Calculated properties

α-cristobalite SiO2(101) with 4.9 F per nm², C atom (bonded to 3 H and N; one of 2 alike) of intact adsorbed SiMe3(NMe2), coverage 0.61 per nm²
functional: r2SCAN ΔSCF on r2SCAN+rVV10 geometries
remark: not checked against measurements
core-level C 1s binding-energy shift (relative to C bonded to 3 H and N in gaseous SiMe3(NMe2)): 0.79 eV
initial-state part of the C 1s shift (relative to C bonded to 3 H and N in gaseous SiMe3(NMe2)): 1.57 eV
final-state (screening) part of the C 1s shift (relative to C bonded to 3 H and N in gaseous SiMe3(NMe2)): -0.78 eV